Computed values

r2SCAN predicts that the (10-11) rhombohedral Y2NS surface [R-3m, No. 166] (terminated by S over Y) has an electron work function of 3.86 eV.